First-principles data

compound, space group, system, functional, remark, ionization potential [eV], lab value
AlBiO3, -, "thin film exposing the (100) face, slab thickness of about 8 Å, indexed in the ordered cell, Bi atoms nearest the surface replaced with La", DFT (PBEsol), -, 5.6, -
copper iodide, -, "neutral V_I defect in a sheet, 36-site supercell", HISS, -, 6.1, -
AlInS2, Ima2, "(010) facet, slab thickness = 13.5 Å", HISS, -, 5.4, -
BrLiO2Po, P2_1/m, "(010) facet, slab thickness = 8.2 Å", HSE06 hybrid DFT, -, 7.2, -
GaIn2PSb2, P3m1, "(11-20) facet, slab thickness = 8.7 Å", TASK, -, 4.9, -
CsRhSe2, P-3m1, "(11-20) facet, slab thickness = 7.7 Å", HISS, -, 3.9, -
Ag2HgSe3SiTe, Cm, "(010) facet, slab thickness = 4.2 Å", mBEEF, -, 5.7, -
Ga2AlPAs2, Imm2, "(010) surface, 7.9 Å film", HSE06@PBE, -, 5.6, -
HgS2Zn, Cm, "(010) facet, slab thickness = 5.9 Å", DFT (PBEsol), -, 5.8, -
SrCu2SiS4, I-42m, "(100) surface, 12.3 Å film", DFT-LDA, -, 4.9, -
AsMgPSi, Cc, "(010) facet, slab thickness = 4.1 Å", HISS, -, 6.2, -
SnPtS2Se2, C2/m, "sheet, 2 layers", DFT-LDA, -, 5.8, -
KLiMgO2, C2/m, "(110) facet, slab thickness = 9.5 Å", DFT-LDA, -, 3.9, -
Cd2Se5Zn3, I-4m2, "(100) facet, slab thickness = 6.1 Å", HSE06 hybrid DFT, -, 6.1, -
AgHg2InS4, Cm, "(010) facet, slab thickness = 4.1 Å", HSEsol, -, 6.5, -
Cd4S3Te, Cm, "(010) facet, slab thickness = 8.5 Å", r2SCAN meta-GGA, -, 6.1, -
O7PV3, R3m, "(11-20) facet, slab thickness = 12.0 Å", HSE06 hybrid DFT, -, 5.7, -
Ca5S6Sr, C2/m, "(010) facet, slab thickness = 18.1 Å", HISS, -, 5.4, -
CuIn2AsSe2, I-4m2, "(100) surface, 8.4 Å film", GAM, -, 4.6, -
SeSn3Te2, P-3m1, "(11-20) facet, slab thickness = 8.7 Å", WC, -, 4.5, -
AsRhTi, F-43m, "(110) facet, slab thickness = 8.2 Å", DFT (PBEsol), -, 4.2, -
InPoRb, Cmcm, "(001) facet, slab thickness = 8.3 Å", r2SCAN meta-GGA, -, 3.6, -
Ca2Cl5Rb, Immm, "(100) facet, slab thickness = 8.4 Å", HSE12, -, 7.8, -
Ag2ClBr, Fmm2, "(100) surface, 11.2 Å film", mTASK, -, 6.0, -
PbS, P63/mmc, "(11-20) surface, 8.1 Å film", HSE06 hybrid DFT, -, 4.8, PbS (Fm-3m): ionisation energy 5 eV (photoemission threshold)
Cl2HgO2Pb2, C2/m, "two-dimensional (2D) nanosheet, 2-layer stack", HSE03, -, 6.5, -
potassium hexafluoroarsenate, C2/m, "(010) facet, slab thickness = 11.5 Å", HISS, -, 12.3, -
BiS3Sc, P2_1/m, "(100) facet, slab thickness = 12.2 Å", HSE06 hybrid DFT, -, 7.3, -
MgPSe3, -, "Te substituting for Se in a sheet, 1 in 24", rev-vdW-DF2, -, 6.0, -
CdMg2N2, I4/mmm, "(110) facet, slab thickness = 8.8 Å", HSE03, doubtful: this k-mesh is coarse for a metal, 4.5, -
CdPb2S3, Immm, "(100) facet, slab thickness = 4.0 Å", WC, -, 4.8, -
Ge3O8Zn2, -, "thin film exposing the (100) face, roughly 10 angstroms thick, using the ordered phase's crystallographic axes", DFT (PBEsol), -, 6.6, -